At the r2SCAN+rVV10 level, polar orthorhombic (Pca21) ZrO2 with Sb on 12.5% of the cation sites and compensating vacancies on 3.12% of the O sites (stress-free, one quasi-random Zr28Sb4O62 cell, uniform polarization reversal with oxygen crossing the cation planes, through Pbcm) (remark: this method missed its lab check; real films switch at far lower fields) shows an intrinsic coercive field from the path's steepest slope (forward) of 14.2 MV/cm and an intrinsic coercive field from the path's steepest slope (backward) of 12.5 MV/cm.